First-principles data

| compound | space group | system | method | remark | result |
|---|---|---|---|---|---|
| H2S on the (111) face of fluorinated bixbyite In2O3 with 3.4 bridging F/nm² | - | molecular adsorption, coverage 0.56 nm⁻² | RPA@PBEsol//r²SCAN+rVV10 | not checked against measurements; at best metastable, as a reacted form is lower in r2SCAN+rVV10 | adsorption energy E_ads (negative = exothermic) -0.66 eV |
| reaction cyclo[CH(SiH2)CHCHCHCH]* → cyclo[CH(SiH)CHCHCHCH]* + H* on Si-terminated NbSi2(10-12) | - | - | RPBE//rev-vdW-DF2 | - | intrinsic activation energy of the surface step, from the adsorbed reactant 0.79 eV |
| HfO2(-111) (monoclinic, fluorinated surface, 18.3 F/nm²) | - | ligand transfer F* + SOCl2 → Cl* + SOFCl, which hands Cl to a top Hf atom (originally bonded to 5 F and 3 O), A = 1.31 nm² per surface cell | rev-vdW-DF2//r²SCAN+rVV10 | not checked against measurements; other bonds change too; the starting site has a lower form; the surface is metastable, as it has a lower form | ΔEr from isolated reactants to desorbed products 0.44 eV; ΔE_rxn (separated reactants → adsorbed products, before desorption) 0.22 eV; reaction energy of the product desorption step 0.22 eV |
| Sn_5 on the (101) surface of α-cristobalite SiO2 bearing 4.9 F atoms per nm² | - | not reacted with the substrate | r²SCAN+rVV10 | this method missed its lab check; the flat form isn't level | energy of the heaped or upright form less the flat-lying form -0.53 eV |
| Si(110) surface with all other surface sites capped by H | - | reaction PH3(g) → PH2* + H* (dissociative adsorption) at two bonded surface atoms (bare Si and bare Si), lateral cell area of 1.25 nm² | r²SCAN+rVV10 | - | change in activation energy on including ZPE, with the adsorbed state as the initial state -0.11 eV; zero-point vibrational contribution to the energy of the activated complex, relative to the separated reactants 0.00 eV; zero-point vibrational energy (ZPVE) correction to the adsorption energy of the reactant before it reacts 0.11 eV; ΔE_ZPE of the product state, referenced to the separated reactants 0.07 eV |
| CoSi2 (cobalt disilicide) | Fm-3m | self-supporting film (orientation (111), thickness 3.07 nm), 30-atomic-layer slab, both surfaces Si-terminated, unrelaxed spacing of 0.77 Å to the subsurface Co layer, T = 300 K, transport along [1-21] | PBEsol on rescaled r²SCAN geometries | not checked against measurements | width-normalized ballistic conductance 30.2 G₀/nm; ballistic conductance normalised to cross-sectional area 0.762 ×10¹⁵ S/m²; ballistic G/A as a fraction of the bulk value 0.931; fraction of bulk conductivity at the same constant scattering time 0.765 |
| bcc molybdenum (110) junction containing 7.1 hydrogen atoms per square nanometre at the interface | - | stack given from the bottom upwards, close-packed rows aligned | r²SCAN | this method missed its lab check; an idealized interface | separation energy per unit area at the weakest plane 4.51 J m⁻² |
| bare Ru(0001) | - | bis(cyclopentadienyl)ruthenium adsorbed on a full inhibitor layer of butylphosphonic acid (bound by BuPO3H2 → PC4H10O3* + ½ H2; 5.7 per nm²), 1.57 nm² cell | r²SCAN+rVV10 | not checked against measurements; the reference layer relaxed to a lower form | adsorption energy of the intact molecule, negative when bound -0.56 eV |
| pristine Pt(111) | - | reaction Mo(PhEt)2 → C16H19Mo* + H* (by C-H scission; Mo(PhEt)2 = bis(ethylbenzene)molybdenum), slab cell with a surface area of 1.07 nm² | RPBE//r²SCAN+rVV10 | r2SCAN+rVV10 missed its lab check on barriers; a structure isn't fully relaxed; crowded by its periodic images; its electronic state is in doubt | transition-state energy relative to the separated reactants 1.83 eV |
| gas-phase reaction RuO4 → RuO2 + O2 | - | - | CCSD(T)//PBE0-D3(BJ) | not checked against measurements; the program warned about an electronic state | reaction enthalpy ΔrH at T = 298 K 331.4 kJ/mol |
| SnO2 (P42/mnm) with Se on 2.08% of the O sites (1.1×10²¹ cm⁻³) | - | periodic array of neutral dopants, at the undoped r2SCAN lattice, site symmetry m, no spin-orbit coupling | TASK on r²SCAN geometries | not checked against measurements; another form is close in energy, and other methods may prefer it | calculated mean energy of the lowest Se p level in the gap (above the valence band edge) 0.330 eV; calculated bottom of the lowest Se p level in the gap (above the valence band edge) 0.31 eV; calculated top of the lowest Se p level in the gap (above the valence band edge) 0.37 eV; filling of the lowest Se p level in the gap 100 %; share on Se of the lowest Se p level in the gap 26 % |
| LuAgSn | P-62m | after r2SCAN structural relaxation | r²SCAN | - | average Fermi velocity 4.93 ×10⁵ m/s |